RaGa2Br6 (space group R3) | HSE06+D3(BJ) | mean electron effective mass: 1.18 electron masses
Sc4GeO8 (space group C2/m) | DFT (LDA) | mean electron effective mass: 0.84 electron masses
In3GaTeSeS2 (space group Pm) | DFT (LDA) (remark: doubtful: it relaxed to a cell whose proportions differ from the given one's by over 8%) | mean electron effective mass: 0.30 electron masses
CaLa2SnO6 (space group R3) | DFT-r2SCAN | mean electron effective mass: 0.70 electron masses
CsRb2TlCl6 (space group R3) | DFT-HSE06 | mean electron effective mass: 1.03 electron masses
Ga2CS (space group P-4m2) | TASK | mean electron effective mass: 0.27 electron masses
LiCdIrH6 (space group F-43m) | BLYP+D3(BJ)+SOC | mean electron effective mass: 0.60 electron masses
Ba4SnSiS8 (space group Pm) | r2SCAN+SOC | mean electron effective mass: 0.77 electron masses
KNa3Pt2H4 (space group P-4m2) | DFT-PBEsol | mean electron effective mass: 0.36 electron masses
Al2BP2As (space group I-4m2) | r2SCAN+D3(BJ) | mean electron effective mass: 0.34 electron masses
Ag2CdSiO4 (space group I-42m) | DFT-HSE06 | mean electron effective mass: 0.34 electron masses
InAl2P2Sb (space group Cm) | DFT (LDA) (remark: doubtful) | mean electron effective mass: 0.34 electron masses
MgHgS2 (space group P-4m2) | GLLB-SC | mean electron effective mass: 0.21 electron masses
NaAg2ScCl6 (space group R-3) | DFT-r2SCAN (remark: doubtful) | mean electron effective mass: 2.51 electron masses
Na3RbAg2Bi2 (space group Pm) | DFT-PBEsol (remark: doubtful: the gap is so narrow that the bands may be inverted) | mean electron effective mass: 0.13 electron masses
Li3Ag2AuAt6 (space group P31m) | r2SCAN-L | mean electron effective mass: 0.16 electron masses
LuZn2SbSO5 (space group P1) | HLE17 | mean electron effective mass: 0.37 electron masses
Rh4As4SeS3 (space group R3) | DFT-r2SCAN | mean electron effective mass: 0.52 electron masses
LaAuMgSb2 (space group P3m1) | AM05 | mean electron effective mass: 0.90 electron masses
KNaOsO4 (space group I-4) | DFT-r2SCAN | mean electron effective mass: 2.80 electron masses
AlB4P4Sb (space group I-4) | MS0 | mean electron effective mass: 0.34 electron masses
Cd7S2Se3Te2 (space group R3m) | DFT-r2SCAN | mean electron effective mass: 0.10 electron masses
La4Al3GaO12 (space group P-1) | DFT-r2SCAN | mean electron effective mass: 0.82 electron masses
Cs3K2LiSb2 (space group R-3m) | DFT-PBEsol | mean electron effective mass: 0.17 electron masses